Formula; System; Functional; Remark; Ground-state intrinsic atomic orbital (IAO) charge on the aluminum atom [e]
amorphous Al2O3 on amorphous In3GaZn2O8; "Al atom (bonded to 4 O at 1.73 to 1.77 Å; 0.5 Å into the amorphous In3GaZn2O8 from the interface) in a stack"; DFT-HSE06; one small model of the interface; 1.31
amorphous Al2O3 on an amorphous InGaZnO4 substrate; "Al atom (bonded to 3 O at 1.75 to 1.78 Å and 1 N at 1.83 Å; bonded to the added N; 0.5 Å into the amorphous Al2O3 from the interface) at an O vacancy with added N (charge 0; spin moment 1 μB; 0.6 Å into the amorphous InGaZnO4 from the interface) in a stack"; DFT-HSE06; one small model of the interface; 1.26